Task: estimate the GGA-PBE result for La2 O6 Pb1 Ti1 (R-3, no. 148) (pressurized to 1.5 GPa).
Answer: relative volume change -1.602 %

Task: estimate the r2SCAN meta-GGA result for Ge2 Hf1 N8 Si3 (C2, no. 5) ((001) biaxial strain, ε = -3%) (remark: doubtful).
Answer: hole eff. mass (directional harmonic avg.) 1.398 m0 and strain energy 27.50 meV per atom

Task: estimate the HSE06@PBE result for O4 Sn1 Te1 (Cmmm, no. 65).
Answer: theoretical lowest direct bandgap 2.770 eV

Task: estimate the PET-OMat-S (machine-learned potential) result for Co1 Fe2 Ni4 Pd1 (Pmmm, no. 47) (-1.5% uniaxial strain parallel to [010]).
Answer: volume per atom 11.6 Å^3/atom

Task: estimate the GGA-PBEsol result for In4YAs3N8 (P3m1).
Answer: mass density 6.022 g cm⁻³, mean distance to the closest neighbouring atom 2.088 Å, cell parameter a 3.663 Å, length of lattice vector c 21.00 Å and mean distance between the arsenic site and the 4 closest atoms 2.089 Å

Task: estimate the GGA-PBEsol result for Ag1 Cu1 Ga2 Se4 (I-4, no. 82) (-2.25% [110] uniaxial strain, lateral dimensions fixed).
Answer: theoretical VBM–CBM gap 0.21 eV

Q: What does GGA-PBE give for Ga1 N2 Sc1 (C2/m, no. 12) ((001) biaxial strain, ε = +1%)?
A: The cell parameter a is 10.42 Å, the b lattice parameter is 3.147 Å, the length of lattice vector c is 5.355 Å, the mass density is 5.473 g cm⁻³, the mean distance to the closest neighbouring atom is 2.164 Å and the shortest Sc–X distance (X in the first shell) is 2.157 Å.

Task: estimate the PET-OMat-S (machine-learned potential) result for ZrTi3O8 (P-4m2) (-1.5% uniaxial strain along [110]).
Answer: strain energy 1.255 meV per atom and uniaxial stress σ (positive in tension) -2.139 GPa

Task: estimate the GGA-PBEsol result for SrCaZr2O6 (Cmmm).
Answer: volume per atom 13.4 Å^3/atom

Task: estimate the SevenNet-0 (machine-learned potential) result for Ti2Nb2Co5Ni (P4/mmm) (-1.5% uniaxial strain along [110]).
Answer: volume per atom 13.2 Å^3/atom

Q: What does DFT-LDA give for As1 Ni2 P1 Se6 (Cm, no. 8) (remark: doubtful: it includes the strain energy of another functional's geometry)?
A: The formation enthalpy is -0.13 eV per atom.

Task: estimate the GGA-PBEsol result for CdHgTe2 (P-4m2) (+1% biaxial strain in the (100) plane).
Answer: lowest optical phonon frequency at Γ (imaginary shown as negative) 25.11 cm^-1